Calculated properties

| Crystal | Space group | System | Functional | Energy in PBEsol above the mixture of its competing phases [meV per atom] |
|---|---|---|---|---|
| molybdenum borocarbide (Mo₂BC) | Cmcm | compare: mixture | PBEsol against the same mixture | 52 |
| K₃NaB₃N₃ | P3 | compare: mixture | PBEsol against the same mixture | 37 |
| NdTbO3 | P3m1 | compare: mixture | PBEsol against the same mixture | 27 |
| LiPdH | P4/mmm | compare: mixture | PBEsol against the same mixture | 3 |
| V₃CAs | Cmcm | compare: mixture | PBEsol against the same mixture | -18 |
| NdNiAs | P6₃/mmc | compare: mixture | PBEsol against the same mixture | -54 |
| Mo₅NiGe₂ | I4/mcm | compare: mixture | PBEsol against the same mixture | 81 |
| kotulskite (palladium monotelluride) | P6₃/mmc | compare: mixture | PBEsol against the same mixture | 2 |
| Li₂PbBi | Fm3̄m | compare: mixture | PBEsol against the same mixture | 22 |